Simulation summary

1. clean MgO(100) surface, surface Mg atom (bonded to H and 5 O; level with the adsorbate-free surface's top heavy atom; one of 2 alike) beside intact adsorbed SiH3(NMe2), coverage 0.71 per nm²: HSE06 ΔSCF on r2SCAN+rVV10 geometries (remark: its lab check passed, but had no case like this; its calibration, in a metal, may not carry over) Mg 2p3/2 BE (vs. E_vac of the adsorbate-free surface, one-point calibration to experiment) 53.72 eV